Simulation summary

We ran HSE06 ΔSCF on r2SCAN+rVV10 geometries on an I atom (bonded to Si of the surface) of reacted SiH2I2 (split into H2ISi (on Si) and I (on Si)) on p(2×2) asymmetric-dimer reconstruction of clean Si(100) (at a coverage of 0.85/nm²) (remark: its lab check passed, but had no case like this; other products may be lower) and found that its E_B(I 3d5/2) (adsorbate-free surface E_vac = 0, calibrated to one experimental line) is 624.67 eV.

When an I atom (bonded to Si; one of 4 alike) of gaseous silicon tetraiodide (SiI4) (isolated molecule) is calculated with RPBE ΔSCF on r2SCAN+rVV10 geometries, the I 3d5/2 CEBE (vs. vacuum, calibrated to one measured line) is 626.42 eV and the I 3d5/2 XPS chemical shift referenced to the I atom bonded to H in the free HI molecule is -1.14 eV.

When an I atom (bonded to 3 W of the surface) of reacted EtI (split into C2H5 (on W) and I (on W)) on clean (110) surface of tungsten (at a coverage of 0.88/nm²) is calculated with PBEsol ΔSCF on r2SCAN+rVV10 geometries (remark: its lab check passed, but had no case like this; other products may be lower), the I 3d5/2 core-electron binding energy (CEBE) from E_F on a scale anchored to one measured line is 620.26 eV.

We ran RPBE ΔSCF on r2SCAN+rVV10 geometries on an I atom (bonded to 3 Mo of the surface; one of 2 alike) of reacted SiH2I2 (split into SiH2 (on O) and 2 × I (on Mo)) on Mo(110)-(2×1)-O (θ = 1/2, 3-fold hollow sites) (at a coverage of 0.89/nm²) (remark: its lab check passed, but had no case like this; other products may be lower) and found that its I 3d5/2 core-electron binding energy (CEBE) from E_F on a scale anchored to one measured line is 619.67 eV.

When an I atom (bonded to C, and to Hf of the surface) of intact adsorbed EtI on amorphous HfO2 with 6.7 OH per nm² (coverage 0.84 per nm²) is calculated with HSE06 ΔSCF on r2SCAN+rVV10 geometries (remark: its lab check passed, but had no case like this; one small patch, and a learned potential made the glass), the E_B(I 3d5/2) (adsorbate-free surface E_vac = 0, calibrated to one experimental line) is 625.41 eV.

We ran RPBE ΔSCF on r2SCAN+rVV10 geometries on an I atom (bonded to Si) of intact adsorbed SiH2I2 on CoSi₂(111) (bare, Si-Co-Si termination) (at a coverage of 0.91/nm²) (remark: its lab check passed, but had no case like this; at best metastable, as a reacted form is lower) and found that its I 3d5/2 core-electron binding energy (CEBE) from E_F on a scale anchored to one measured line is 620.37 eV.

We ran RPBE ΔSCF on r2SCAN+rVV10 geometries on an I atom (in I3Si; bonded to Si; one of 3 alike) of reacted SiI4 (split into I3Si (on Ru) and I (on Ru)) on 1 ML H(fcc)/Ru(0001) (at a coverage of 0.99/nm²) (remark: its lab check passed, but had no case like this; other products may be lower) and found that its I 3d5/2 core-electron binding energy (CEBE) from E_F on a scale anchored to one measured line is 619.26 eV.

When an I atom (bonded to Hf, and to Ti of the surface; one of 4 alike) of intact adsorbed HfI4 on clean TiN(100) (at a coverage of 0.86/nm²) is calculated with RPBE ΔSCF on r2SCAN+rVV10 geometries (remark: its lab check passed, but had no case like this), the I 3d5/2 core-electron binding energy (CEBE) from E_F on a scale anchored to one measured line is 620.23 eV.

When an I atom (bonded to Hf; accepting 2 H bonds from O; one of 4 alike) of intact adsorbed HfI4 on hydroxylated α-Al₂O₃(0001) slab carrying 15.3 bridging OH groups per square nanometer of surface (at a coverage of 0.73/nm²) is calculated with PBEsol ΔSCF on r2SCAN+rVV10 geometries (remark: its lab check passed, but had no case like this), the E_B(I 3d5/2) (adsorbate-free surface E_vac = 0, calibrated to one experimental line) is 622.97 eV.

We ran RPBE ΔSCF on r2SCAN+rVV10 geometries on an I atom (bonded to Zr; one of 4 alike) of gaseous zirconium tetraiodide (ZrI4) (free molecule) (remark: its lab check passed, but lacked some of these elements) and found that its I 3d5/2 CEBE (vs. vacuum, calibrated to one measured line) is 626.14 eV and its I 3d5/2 XPS chemical shift referenced to the I atom bonded to H in the free HI molecule is -1.42 eV.

We ran r2SCAN ΔSCF on r2SCAN+rVV10 geometries on an I atom (in I3Ti; bonded to Ti, and to Ni of the surface) of reacted TiI4 (split into I3Ti (on Ni) and I (on Al and Ni)) on clean NiAl(110) (at a coverage of 1.08/nm²) (remark: its lab check passed, but had no case like this; other products may be lower) and found that its I 3d5/2 core-electron binding energy (CEBE) from E_F on a scale anchored to one measured line is 619.76 eV.

When an I atom (bonded to Ta of the surface) of reacted SiH2I2 (split into H2ISi (on Ta) and I (on Ta)) on bare, distorted (100) surface of cubic TaN (at a coverage of 0.65/nm²) is calculated with PBEsol ΔSCF on r2SCAN+rVV10 geometries (remark: its lab check passed, but had no case like this; the thin slab distorts; the surface is metastable, as it has a lower form; the slab is probably too thin, so it may be 0.4 eV off; other products may be lower), the I 3d5/2 core-electron binding energy (CEBE) from E_F on a scale anchored to one measured line is 619.51 eV.

When an I atom (bonded to 3 Ir of the surface) of reacted HfI4 (split into HfI3 (on Ir) and I (on Ir)) on clean (111) surface of iridium (at a coverage of 0.98/nm²) is calculated with RPBE ΔSCF on r2SCAN+rVV10 geometries (remark: its lab check passed, but had no case like this; other products may be lower), the I 3d5/2 core-electron binding energy (CEBE) from E_F on a scale anchored to one measured line is 619.87 eV.

When an I atom (in H2ISi; bonded to Si, and to Ge of the surface) of reacted SiH2I2 (split into H2ISi (on Ge) and I (on Ge)) on p(2×2) asymmetric-dimer reconstruction of clean Ge(100) (at a coverage of 0.78/nm²) is calculated with HSE06 ΔSCF on r2SCAN+rVV10 geometries (remark: its lab check passed, but had no case like this; other products may be lower), the E_B(I 3d5/2) (adsorbate-free surface E_vac = 0, calibrated to one experimental line) is 625.30 eV.

When an I atom (bonded to 3 Cu of the surface; one of 4 alike) of reacted SnI4 (split into I2Sn (on Cu) and 2 × I (on Cu)) on clean (111) surface of copper (at a coverage of 1.14/nm²) is calculated with RPBE ΔSCF on r2SCAN+rVV10 geometries (remark: its lab check passed, but had no case like this; other products may be lower), the I 3d5/2 core-electron binding energy (CEBE) from E_F on a scale anchored to one measured line is 619.50 eV.

When an I atom (bonded to C) of gaseous iodomethane (CH3I) (free molecule) is calculated with r2SCAN ΔSCF on r2SCAN+rVV10 geometries, the I 3d5/2 CEBE (vs. vacuum, calibrated to one measured line) is 626.69 eV, the I 3d5/2 XPS chemical shift referenced to the I atom bonded to H in the free HI molecule is -0.87 eV, the I 3d5/2 initial-state shift vs. H-bound I in HI(g) is -0.47 eV and the I 3d5/2 core-level shift minus its initial-state part, relative to I bonded to H in gas-phase HI is -0.40 eV.